Calculated properties

When Ca2ZnNBi (P21/m) is calculated with MACE-MPA-0 (machine-learned potential) (remark: doubtful: it relaxed to a cell whose proportions differ from the given one's by over 8%), the bulk modulus is 47 GPa. When Sc2HfGa (P4/mmm) is calculated with PET-MAD-S 1.6 (machine-learned potential) (remark: without LO-TO splitting), the highest zone-center phonon is 206 cm-1. When the (110) surface plane of double perovskite CaHe2ZrF6 (12.1 Å film) is calculated with HSE12, the ionization potential is 10.8 eV. When WNi2Si3 (Pmc21) is calculated with GGA-PBEsol, the density of states within about 0.4 eV of the Fermi level is 0.246 states/eV per atom.